{"compound": "L12 AuCu3", "space_group": "Pm-3m", "system": "Fe substituting for Au, 1 in 8", "method": "r²SCAN", "remark": "doubtful", "net spin magnetic moment per cell [Bohr magnetons]": 2.866}
{"compound": "LiMgCl2Br", "space_group": "P2_1/m", "system": "neutral lithium-site vacancy (V_Li), 30-site supercell", "method": "PBEsol", "remark": "doubtful", "net spin magnetic moment per cell [Bohr magnetons]": 0.146, "largest local spin magnetic moment μ_spin [Bohr magnetons]": 0.138}